SevenNet-0 (machine-learned potential) predicts that La₂Cd₃Ga₂ [C2/m, no. 12] has a V/N of 25.0 Å^3/atom. DFT-r2SCAN gives I substituting for Te (5-fold site) in Sc₄Te₄Se [C2/m, no. 12] (sublattice concentration 1/12) a substitutional energy of 0.58 eV. DD-PBE0 gives Sc₂InAlN₄ [R3m, no. 160] a calculated largest energy gap near the Fermi level of 1.842 eV and a calculated ε(lowest unoccupied) − ε(highest occupied) of 1.842 eV. DFT-HSE06 predicts that the (11-20) surface of UHg2 [P6/mmm] (10.1 Å film) has a net magnetic moment μ of 1.09 μB per atom. PBEsol+DMFT predicts that a neutral Si vacancy in SrNi3Si2 [P63/mmc] (36-atom cell) has a maximum long-time d-shell magnetic moment in the paramagnetic phase of 0.077 μ_B and a maximum instantaneous local moment of a d shell of 1.012 μ_B. DFT-HSE06 predicts that Ga substituting for Cd (next to 4 S) in CdZn₃S₃Se [P3m1, no. 156] (sublattice concentration 1/8) (remark: doubtful) has a total magnetic moment per cell of 0.500 μ_B and a maximum site-projected spin moment of 0.178 μ_B. DFT-r2SCAN gives Sb substituting for P in wurtzite InP (25% Sb doping) a unit cell dimension a of 4.277 Å, a cell parameter along the c axis of 7.060 Å, a mean dopant–neighbour distance over the 4 closest atoms of 2.758 Å and a ΔV_atom/V_atom of 8.531 %. HISS predicts that Pt substituting for Au in AuCu₂In [I4̄m2, no. 119] (sublattice concentration 1/9) has a mean density of states in a window of roughly ±0.4 eV centred on E_F of 0.239 states/eV per atom.